First-principles data

crystal & space group & case & method & remark & defect formation energy [eV] \\
\hline
HfZrNb2O8 & Pm & neutral O vacancy (next to 3 Nb and 1 Zr), 24-atom cell, from the pure elements & LDA & doubtful: it includes the strain energy of another functional's geometry & 6.0 \\
MoWS$_4$ & Pm & neutral tungsten-on-molybdenum antisite (W$_\text{Mo}$), 36-atom simulation cell, with respect to the elemental phases & PBE+D3(BJ) & - & 0.2 \\